Computed values

r2SCAN+U run on Li2VF6 (lithium vanadium fluoride) [P4_2/mnm, #136] (remark: the magnetic order is undecided) finished: largest atomic moment = 0.78 μB, magnetisation = 0.13 T, lead of parallel spins over the best other order = 0.0 meV per magnetic atom
DFT (r2SCAN) run on intermetallic Ru8Ir [I4/mmm, #139] finished: largest atomic moment = 0.91 μB, magnetisation = 0.70 T, size of the spin polarisation at Fermi level = 12 %, lead of parallel spins over the best other order = 29 meV per magnetic atom
r2SCAN+U run on K2NaMnO4 [P21/m] (remark: the magnetic order is undecided) finished: largest atomic moment = 1.54 μB, magnetisation = 0.18 T, lead of parallel spins over the best other order = 0.0 meV per magnetic atom
DFT (r2SCAN) run on EuIr4In2Ge4 (europium iridium indium germanide) [I-42m, #121] finished: largest atomic moment = 6.80 μB, magnetisation = 0.00 T, lead of parallel spins over the best other order = -5 meV per magnetic atom
DFT (r2SCAN) run on TbMn2Ge2 (terbium manganese germanide) [I4/mmm, #139] (remark: 4f moments left out) finished: largest atomic moment = 3.53 μB, magnetisation = 0.00 T, size of the spin polarisation at Fermi level = 0.00 %, lead of parallel spins over the best other order = -59 meV per magnetic atom [lab value: ordered moment 7.8 μB (for Tb)]
r2SCAN+rVV10 run on Ba6P3O [Cmc2_1, #36] (remark: the magnetic order is undecided) finished: largest atomic moment = 0.04 μB, magnetisation = 0.03 T, size of the spin polarisation at Fermi level = 70 %
DFT (r2SCAN) run on MoCr2B4 (molybdenum chromium boride) [Immm, #71] finished: largest atomic moment = 1.70 μB, magnetisation = 0.00 T, size of the spin polarisation at Fermi level = 0.00 %, lead of parallel spins over the best other order = -72 meV per magnetic atom
HSEsol run on Cs3MnF7 (cesium manganese fluoride) [P4/mbm, #127] (remark: the magnetic order is undecided) finished: largest atomic moment = 2.49 μB, magnetisation = 0.16 T, lead of parallel spins over the best other order = 0.0 meV per magnetic atom
DFT (r2SCAN) run on intermetallic SrCo2Ga3 [Cmcm, #63] finished: largest atomic moment = 1.51 μB, magnetisation = 0.00 T, size of the spin polarisation at Fermi level = 0.00 %, lead of parallel spins over the best other order = -19 meV per magnetic atom
DFT (r2SCAN) run on VIrBe4 [P63mc] finished: largest atomic moment = 1.41 μB, magnetisation = 0.36 T, size of the spin polarisation at Fermi level = 46 %, lead of parallel spins over the best other order = 33 meV per magnetic atom
DFT (r2SCAN) run on Y4NiMn3O12 (yttrium nickel manganese oxide) [P-1, #2] finished: largest atomic moment = 3.27 μB, magnetisation = 0.69 T, lead of parallel spins over the best other order = 6 meV per magnetic atom
DFT (r2SCAN) run on intermetallic CoIr [P-6m2, #187] finished: largest atomic moment = 2.16 μB, magnetisation = 1.17 T, size of the spin polarisation at Fermi level = 43 %, lead of parallel spins over the best other order = 47 meV per magnetic atom
DFT (r2SCAN) run on Mn2Fe3Si (manganese iron silicide) [I4_1/amd, #141] finished: largest atomic moment = 3.10 μB, magnetisation = 0.00 T, size of the spin polarisation at Fermi level = 0.00 %, lead of parallel spins over the best other order = -30 meV per magnetic atom
DFT (r2SCAN) run on KV3O7 (potassium vanadium oxide) [Pmmn, #59] (remark: the magnetic order is undecided) finished: largest atomic moment = 0.63 μB, lead of parallel spins over the best other order = 0.0 meV per magnetic atom
DFT (r2SCAN) run on intermetallic ZrMnIr [Imma, #74] finished: largest atomic moment = 3.17 μB, magnetisation = 0.00 T, size of the spin polarisation at Fermi level = 0.00 %, lead of parallel spins over the best other order = -76 meV per magnetic atom
DFT (r2SCAN) run on intermetallic NpBi3 [I4/mmm, #139] finished: largest atomic moment = 3.96 μB, magnetisation = 0.00 T, size of the spin polarisation at Fermi level = 0.00 %, lead of parallel spins over the best other order = -22 meV per magnetic atom
DFT (r2SCAN) run on TlNi3O6 (thallium nickel oxide) [Cmcm, #63] finished: largest atomic moment = 0.80 μB, magnetisation = 0.00 T, lead of parallel spins over the best other order = -3 meV per magnetic atom
DFT (r2SCAN) run on intermetallic Sm2Cr2Fe15 [R-3m, #166] (remark: 4f moments left out) finished: largest atomic moment = 2.83 μB, magnetisation = 1.59 T, size of the spin polarisation at Fermi level = 35 %
DFT (r2SCAN) run on intermetallic V8Be [I4/mmm, #139] (remark: the magnetic order is undecided) finished: largest atomic moment = 0.52 μB, magnetisation = 0.00 T, size of the spin polarisation at Fermi level = 0.00 %, lead of parallel spins over the best other order = -2 meV per magnetic atom
DFT (r2SCAN) run on intermetallic VAl [P4/mmm, #123] finished: largest atomic moment = 1.74 μB, magnetisation = 0.00 T, size of the spin polarisation at Fermi level = 0.00 %, lead of parallel spins over the best other order = -45 meV per magnetic atom
DFT (r2SCAN) run on Cr2C (chromium carbide) [Pnnm, #58] finished: largest atomic moment = 1.89 μB, magnetisation = 0.00 T, size of the spin polarisation at Fermi level = 0.00 %, lead of parallel spins over the best other order = -76 meV per magnetic atom
HSE06+D3 run on YMoO3 (yttrium molybdenum oxide) [Pnma, #62] finished: largest atomic moment = 1.53 μB, magnetisation = 0.00 T, lead of parallel spins over the best other order = -141 meV per magnetic atom
DFT (r2SCAN) run on Eu-123 (Ba2EuCu3O7) finished: largest atomic moment = 6.02 μB, magnetisation = 0.00 T, size of the spin polarisation at Fermi level = 0.00 %, lead of parallel spins over the best other order = -55 meV per magnetic atom
r2SCAN+U run on InMoO3 (indium molybdenum oxide) [P-1, #2] finished: largest atomic moment = 1.62 μB, magnetisation = 0.09 T, lead of parallel spins over the best other order = -36.5 meV per magnetic atom
r2SCAN+U run on FeV2O6 (iron vanadium oxide) [C2/m, #12] (remark: the magnetic order is undecided) finished: largest atomic moment = 3.37 μB, magnetisation = 0.00 T, lead of parallel spins over the best other order = 0.0 meV per magnetic atom
DFT (r2SCAN) run on Zn2CoTa2O8 (zinc cobalt tantalum oxide) [C2/c, #15] finished: largest atomic moment = 2.45 μB, magnetisation = 0.00 T, lead of parallel spins over the best other order = -4 meV per magnetic atom
DFT (r2SCAN) run on Mn2InMo3Se8 [R-3m] (remark: the magnetic order is undecided) finished: largest atomic moment = 4.24 μB, magnetisation = 0.25 T, lead of parallel spins over the best other order = -62 meV per magnetic atom
DFT (r2SCAN) run on CaGdPd2As2 (calcium gadolinium palladium arsenide) [P6_3/mmc, #194] (remark: the magnetic order is undecided) finished: largest atomic moment = 7.04 μB, magnetisation = 0.00 T, size of the spin polarisation at Fermi level = 0.00 %, lead of parallel spins over the best other order = 0.0 meV per magnetic atom
r2SCAN+U run on La3MoO6 (lanthanum molybdenum oxide) [R-3, #148] (remark: the magnetic order is undecided) finished: largest atomic moment = 1.86 μB, magnetisation = 0.00 T, lead of parallel spins over the best other order = -1 meV per magnetic atom
DFT (r2SCAN) run on double perovskite Ba2YMoO6 finished: largest atomic moment = 0.52 μB, magnetisation = 0.08 T, size of the spin polarisation at Fermi level = 100 %, lead of parallel spins over the best other order = 25 meV per magnetic atom
DFT (PBEsol) run on Mn3ZnN (manganese zinc nitride) [Pm-3m, #221] (remark: the magnetic order is undecided) finished: largest atomic moment = 1.96 μB, magnetisation = 0.19 T, size of the spin polarisation at Fermi level = 7 %, lead of parallel spins over the best other order = -20 meV per magnetic atom [lab value: ordered moment 1 μB (cubic, for Mn, 4.2 K, Mn II site)]
DFT (r2SCAN) run on intermetallic Zr2Zn3Al [R-3m, #166] finished: largest atomic moment = 0.54 μB, magnetisation = 0.00 T, size of the spin polarisation at Fermi level = 0.00 %, lead of parallel spins over the best other order = -5 meV per magnetic atom